Simulation summary

Task: estimate the hybrid DFT (HSE06) result for B_{Ge} in copper germanium telluride (Cu2GeTe3) (Cm, monoclinic) (substitution level 1/5) (remark: doubtful: it includes the strain energy of another functional's geometry).
Answer: ΔE_sub 1.19 eV

Task: estimate the DFT (r2SCAN) result for P_{O} (site 2 of 2) in K3YB2O6 (Pnnm, orthorhombic) (substitution level 1/24).
Answer: ΔE_sub 6.32 eV

Q: What does hybrid DFT (HSE06) give for S_{O} (next to 2 Ca and 4 Sr) in Sr3CaO4 (Cmmm, orthorhombic) (substitution level 1/16)?
A: The ΔE_sub is 2.20 eV.

Q: What does MACE-MPA-0 (machine-learned potential) give for Hf substituting for Ta in TaRuPd2 (P4/mmm) (1 in 8)?
A: The ΔE_sub is -0.92 eV.

Task: estimate the MS0 result for Sb_{Te} (4-fold site) in K2Te5 (C2/m, monoclinic) (substitution level 1/20) (remark: doubtful: it includes the strain energy of another functional's geometry).
Answer: ΔE_sub 0.90 eV

Task: estimate the hybrid DFT (HSE06) result for Si substituting for Zn in zinc-blende ZnS (F-43m) (1 in 16) (remark: doubtful: it includes the strain energy of another functional's geometry).
Answer: ΔE_sub 3.55 eV

Task: estimate the MACE-MPA-0 (machine-learned potential) result for In substituting for Sn (site 2 of 2) in SnSiGe2 (Pmc21) (1 in 8).
Answer: ΔE_sub 0.25 eV

Task: estimate the MACE-MPA-0 (machine-learned potential) result for Gd substituting for Sc in wolframite-type ScNbO4 (P2/c) (1 in 4).
Answer: ΔE_sub 0.05 eV

Q: What does hybrid DFT (HSE06) give for Ni substituting for Cu in Sc3Cu (Pnma) (1 in 8)?
A: The ΔE_sub is -0.45 eV.

Q: What does DFT (PBEsol) give for Au substituting for Ir in Y2IrRh (Fm-3m) (1 in 8)?
A: The ΔE_sub is -0.11 eV.

Q: What does hybrid DFT (HSE06) give for Nb-site vanadium (4-fold site) in pentaniobium trisilicide (Nb5Si3) (Fmmm, orthorhombic) (substitution level 1/20)?
A: The ΔE_sub is 0.06 eV.

Task: estimate the PET-OMat-S (machine-learned potential) result for In_{Mn} in TlCuMnSe2 (I-4m2, tetragonal) (substitution level 1/5) (remark: not the ground state).
Answer: ΔE_sub 0.66 eV